bond-breaking step that turns adsorbed CH3CHCH into adsorbed CH2CHCH plus hydrogen adatom on Al/Ni-terminated NiAl(110) / r2SCAN+rVV10//rev-vdW-DF2 (remark: not checked against measurements) / ΔEr (each adsorbed species calculated separately): 0.14 eV
OH-terminated amorphous SiO2 (4.1 OH nm⁻²), reaction C4H7O2* + H* → nPrCOOH at a full inhibitor layer of butanoic acid (bound by nPrCOOH + OH* → C4H7O2* + H2O; 3.4 per nm²), 1.45 nm² of surface per supercell / rev-vdW-DF2//r2SCAN+rVV10 (remark: r2SCAN+rVV10 missed its lab check on layers' densities and losses; one patch of a glass that a learned potential made; the slab has a lower form) / reaction energy to the separated products: 1.42 eV
clean ruthenium (0001) surface, reaction GaMe3 → GaMe2* + Me* (dissociative adsorption), slab model with a 1.01 nm² lateral cell / rev-vdW-DF2//r2SCAN+rVV10 (remark: not checked against measurements; other bonds change too) / product energy referenced to the separated reactants: -2.65 eV
clean (110) surface of molybdenum, reaction MoOF4 → MoOF4* (between the inhibitors) at a full inhibitor layer of butanethiol (bound by BuSH → C4H9S* + ½ H2; 5.9 per nm²), less one molecule per cell,, 1.54 nm² of surface per supercell / rev-vdW-DF2//r2SCAN+rVV10 (remark: not checked against measurements; other bonds change too; the inhibitors move aside, over an unknown barrier) / final-state energy with products adsorbed, relative to reactants at infinite separation: -2.81 eV
bond-breaking step that turns adsorbed AlH2Cl into adsorbed AlH2 plus chlorine adatom on Al/Ir-terminated IrAl(110) / RPBE//rev-vdW-DF2 (remark: this method puts whole depositions too far uphill; a bond is so stretched that an adsorbate may be little more than its pieces) / ΔEr (each adsorbed species calculated separately): 1.06 eV
the reaction RhCl(CO)2* + SiCl3* → Rh(CO)2* + SiCl4* on Si-terminated MnP-type RhSi(011) (axes b < a < c) / optB88-vdW//rev-vdW-DF2 (remark: this method puts whole depositions too far uphill) / ΔEr (each adsorbed species calculated separately): 0.62 eV
the reaction SiClF* → SiF* + Cl* on Si-terminated Mo5Si3(110) / r2SCAN+rVV10//rev-vdW-DF2 (remark: not checked against measurements) / ΔEr (each adsorbed species calculated separately): -0.25 eV
H loss from AlH(CH3)2F* to give Al(CH3)2F* and H* on the Al-terminated (100) facet of RuAl already carrying 13.0 F adatoms per nm², slab area 1.07 × 10⁻¹⁴ cm² per cell / RPBE//rev-vdW-DF2 (remark: this method puts whole depositions too far uphill; the surface itself rearranges; the layer rearranges into a higher form than its reference, and a lower one may exist; an adsorbed state may be short-lived) / ΔEr (each adsorbed species calculated separately): 0.89 eV
CCHCHCCHO(ads) → CHCCHCHC(ads) + O(ads) on the Rh(211) surface / r2SCAN+rVV10//rev-vdW-DF2 (remark: not checked against measurements; the slab's lower magnetic state isn't used) / ΔEr (each adsorbed species calculated separately): -0.34 eV
reaction Ti(N(CH3)2)3(Cp)* → Ti(N(CH3)2)3* + (Cp)* on Al-terminated Al3Ti(110) / RPBE//rev-vdW-DF2 (remark: this method puts whole depositions too far uphill) / ΔEr (each adsorbed species calculated separately): -0.68 eV
OH-terminated amorphous HfO2 (6.7 OH nm⁻²), reaction Hf(NEtMe)4 → HfC12H32N4(H)* (in which the surface's O-H bond parts, with what it took from the surface in brackets; Hf(NEtMe)4 = tetrakis(ethylmethylamido)hafnium) at a full inhibitor layer of (dimethylamino)trimethylsilane (bound by SiMe3(NMe2) + H* → SiC3H9* + C2H7N; 2.5 per nm²), 1.19 nm² of surface per supercell / r2SCAN+rVV10 (remark: not checked against measurements; a product has no bond to the surface, and might desorb; one patch of a glass that a learned potential made) / final-state energy with products adsorbed, relative to reactants at infinite separation: -0.58 eV
the reaction Si2Cl6* → SiCl2SiCl3* + Cl* on Si-terminated TaSi2(10-12) / optB88-vdW//rev-vdW-DF2 (remark: not checked against measurements) / ΔEr (each adsorbed species calculated separately): -1.13 eV
OH-terminated wz-CoO(0001), 5.7 bridge-bonded OH per nm², a model for cobalt's native oxide, reaction OH* + AcOH → OAc* + H2O (AcOH = acetic acid), 1.40 nm² of surface per supercell / HSE06-D3(BJ)//r2SCAN+rVV10 (remark: not checked against measurements) / final-state energy with products adsorbed, relative to reactants at infinite separation: -1.28 eV / overall reaction energy, separated reactants to separated products: -0.98 eV / energy cost of desorbing the volatile by-product: 0.29 eV
BPSG with an atomic ratio B:P:Si = 3:2:14 (modeled as Si28B6P4O75), reaction P=O + NH3 → P(NH2)-OH of one molecule with one P=O bond, at one 1.45 Å bond picked for a low transition state, with the attacked P bonded to O at 1.45, O at 1.56, O at 1.57 and O at 1.58 Å, and the double bond's O to P at 1.45 Å, the 2nd of 2 such / rev-vdW-DF2 on r2SCAN+rVV10 geometries (remark: the same calculation in r2SCAN+rVV10 missed its lab check on reaction energies; the glass is a bond-switching model) / reaction energy relative to the gas-phase molecule and the pristine glass (negative = exothermic): 0.25 eV
decomposition CH2N(CH2)CHC* → CH2N(CH)CHC* + H* over Ni-terminated δ-Ni2Si(100), indexed with b < a < c / RPBE//rev-vdW-DF2 (remark: not checked against measurements) / ΔEr (each adsorbed species calculated separately): 0.65 eV
MoO2* dissociation to MoO* + O* over Si-precovered, Si-terminated tetragonal MoSi2(112) (16.9 adatoms/nm²), slab area 1.24 × 10⁻¹⁴ cm² per cell / optB88-vdW//rev-vdW-DF2 (remark: this method puts whole depositions too far uphill; the surface itself rearranges; the layer rearranges into a lower form than its reference; the layer has a lower arrangement that the search missed) / ΔEr (each adsorbed species calculated separately): 0.03 eV